Computed values

DFT-r2SCAN gives Na substituting for Mg in Mg2CdZn2Te5 (I-4m2) (1 in 6) a lattice constant a of 4.457 Å, a lattice constant c of 32.45 Å, a mean distance from the doped site to its 4 nearest neighbours of 2.969 Å and a change in volume per atom of 0.998 %. DD-r2SCANH gives InGa4Al3P8 (P-42m) a computed widest gap near the Fermi level of 2.437 eV and a computed gap between filled and empty levels of 2.437 eV. r2SCAN+SOC gives the Hf2Zr2NbN5 (110) surface (I4mm) (4.5 Å thick film) (remark: doubtful: it includes the strain energy of another functional's geometry) a surface energy of 1.6 J/m². vdW-DF3-opt1 gives W_Ta^{0} (site 3 of 3) in Ti5Ta5W2 (C2/m) (simulation box of 36 atoms) a density of states within about 0.4 eV of the Fermi level of 1.361 states/eV per atom.